DFT results

Within dielectric-dependent range-separated hybrid r2SCAN, C on B's site beside an adatom of H in free-standing monolayer h-BN (remark: a charge is only barely stable; such values missed their lab check) is found to have a transition level ε(0/−) measured from the VBM of 7.68 eV and a CTL (0/-1) w.r.t. vacuum of -0.16 eV.

Within DD-RSH-CAM, C on O's site in alpha-Al2O3 [R-3c] (remark: the host's gap may be too wide) is found to have a transition level ε(4+/0) measured from the VBM of 4.16 eV, a transition level ε(4+/0) measured down from the CBM of 5.82 eV, a transition level ε(0/−) measured from the VBM of 5.10 eV, a transition level ε(0/−) measured down from the CBM of 4.88 eV, a transition level ε(−/2−) measured from the VBM of 6.92 eV and a transition level ε(−/2−) measured down from the CBM of 3.06 eV.

substitutional N on the O site in freestanding BiOCl monolayer was studied in rev-vdW-DF2 (remark: such values missed their lab check), where its transition level ε(2+/−) measured from the VBM equals 0.55 eV, its transition level ε(2+/−) measured down from the CBM equals 2.20 eV and its CTL (+2/-1) w.r.t. vacuum equals -7.11 eV.

Mg on the As site in α-As2Se3 (4e Wyckoff site, 3 Se neighbours, mean distance 2.42 Å) was studied in HSE06 (remark: not checked against measurements), where its transition level ε(+/−) measured from the VBM equals 0.68 eV and its transition level ε(+/−) measured down from the CBM equals 1.37 eV.

Within HSE06, As on O's site in monoclinic HfO2 [P21/c] (in its lowest form at each charge) (remark: not checked against measurements) is found to have a transition level ε(+/−) measured from the VBM of 3.56 eV, a dε(+1/-1)/dP, referenced to the VBM of -5 meV/GPa and a linear pressure coefficient of E_CBM − ε(+1/-1) of 6 meV/GPa.

Within HSE06, O interstitial in an amorphous In-Ga mixed oxide (In:Ga = 1:5 by moles of metal) (O_a–O_b peroxo species when q = 0, r(O_a–Ga) = 2.00, 2.02 Å, r(O_b–Ga) = 1.86 Å, r(O_b–In) = 2.52 Å) (remark: a learned potential made the glass; not checked against measurements, and a related check on crystals missed; one site in one model) is found to have a transition level ε(0/2−) measured from the VBM of 2.00 eV.

Within G₀W₀@r2SCAN + r2SCAN relaxation energies, a Zn interstitial defect in cuprite (Cu2O) (remark: a lower state may be missing; spin-orbit coupling matters here, and is left out; not converged with the cell's size; not checked against measurements) is found to have a transition level ε(+/0) measured from the VBM of 0.82 eV.

Ta-for-W substitution in a suspended 2H Janus WSSe monolayer was studied in r2SCAN+rVV10 (remark: depends on the cell's size; such values missed their lab check), where its transition level ε(+/0) measured from the VBM equals -0.27 eV, its transition level ε(+/0) measured down from the CBM equals 2.12 eV and its CTL (+1/0) w.r.t. vacuum equals -5.94 eV.

Within r2SCAN with HSE06 band edges, C on the Zn site in zinc-blende ZnSe (remark: the host's gap may be too narrow) is found to have a transition level ε(2+/+) measured from the VBM of 0.64 eV, a transition level ε(2+/+) measured down from the CBM of 1.78 eV, a transition level ε(+/0) measured from the VBM of 1.19 eV, a transition level ε(+/0) measured down from the CBM of 1.23 eV, a transition level ε(0/−) measured from the VBM of 1.90 eV and a transition level ε(0/−) measured down from the CBM of 0.52 eV.

Within r2SCAN, Re on the Si site in β-Si3N4 (spin-polarized, total moment 0 μB at charge state -3 and 1 μB at charge state -4) (remark: one charge is never the lowest (negative U); an unsure charge correction; this method missed its lab check) is found to have a transition level ε(3−/4−) measured from the VBM of 4.68 eV and a transition level ε(3−/4−) measured down from the CBM of 0.31 eV.

Within HISS, As on C's site in C [Fd-3m] (net spin 0 μB at charge +1 and 1 μB at charge 0) (remark: this method missed its lab check) is found to have a transition level ε(+/0) measured from the VBM of 5.78 eV and a transition level ε(+/0) measured down from the CBM of 0.24 eV.

Within r2SCAN, Pt on the Ga site in ZnGaInO4 [#10] (ordered cation sublattice, most stable configuration taken separately for each charge state) (remark: not checked against measurements) is found to have a transition level ε(+/0) measured from the VBM of 0.54 eV, a dε(+1/0)/dP, referenced to the VBM of -8 meV/GPa and a linear pressure coefficient of E_CBM − ε(+1/0) of 28 meV/GPa.